Computed values

crystal; symmetry; system; expt.; theory; result
TaN (tantalum nitride); P63/mmc; -; TaN (ε, P-62m): Young's modulus = 575.65 GPa (293 K); DFT-r2SCAN; "DOS near E_F (about ±0.2 eV) 0.246 states/eV per atom; mean magnitude of the group velocity on the Fermi surface 4.992 10⁵ m/s; shear modulus (VRH average) 211.7 GPa; E_Hill 528.1 GPa; relative total energy (P-62m phase taken as zero) 295.1 meV per atom; Poisson's ratio (Hill) 0.248"
Ti2NbCN2; P3m1; -; -; MS2; DOS near E_F (about ±0.2 eV) 0.367 states/eV per atom
FeB-type YNi; Pnma; -1.6% biaxial strain in the (001) plane; -; DFT-PBE; DOS near E_F (about ±0.2 eV) 0.746 states/eV per atom
Ti-Ta-Al compound TiTaAl2; Pmmm; -; -; DFT-PBEsol; "DOS near E_F (about ±0.2 eV) 0.651 states/eV per atom; mean magnitude of the group velocity on the Fermi surface 4.097 10⁵ m/s; shear modulus (VRH average) 70.75 GPa; E_Hill 182.2 GPa; Poisson's ratio (Hill) 0.288; longitudinal wave speed c_L in a polycrystal 5.697 km/s"
TiNb2Si6; C222; -; -; DFT-PBEsol; DOS near E_F (about ±0.2 eV) 0.253 states/eV per atom
LaCu2Si2; I4/mmm; +4.5% uniaxial strain along [110], other dimensions held; -; DFT-PBEsol; "DOS near E_F (about ±0.2 eV) 0.294 states/eV per atom; strain energy 17.44 meV per atom"
TiAl3N4 (titanium aluminum nitride); P-43m; at a pressure of 4 GPa; -; DFT (LDA); DOS near E_F (about ±0.2 eV) 0.459 states/eV per atom
WReSSe3; -; sheet, +3% biaxial strain in its plane; -; DFT-PBE; DOS near E_F (about ±0.2 eV) 0.525 states/eV per atom
KTiOTe; Pmm2; -; -; DFT-PBE; "DOS near E_F (about ±0.2 eV) 0.595 states/eV per atom; mean magnitude of the group velocity on the Fermi surface 1.878 10⁵ m/s; spin polarization near the Fermi level 81.18 %; maximum spin magnetic moment on a single atom 0.904 μ_B"
hcp Ag; -; +2.4% biaxial (10-10) strain at constant perpendicular cell length; -; optB88-vdW; "DOS near E_F (about ±0.2 eV) 0.283 states/eV per atom; mean magnitude of the group velocity on the Fermi surface 13.83 10⁵ m/s; strain energy 14.63 meV per atom; half-trace of the in-plane stress tensor (compression negative) 5.133 GPa"
Pt2PdNiSi4 (platinum palladium nickel silicide); Pm; at a pressure of 20 GPa; -; DFT-PBE; DOS near E_F (about ±0.2 eV) 0.261 states/eV per atom
VPd3Ni2SiGe2; Pm; +2.4% biaxial strain in the (001) plane; -; revTPSS; "DOS near E_F (about ±0.2 eV) 0.609 states/eV per atom; spin polarization near the Fermi level -13.34 %; maximum spin magnetic moment on a single atom 1.276 μ_B"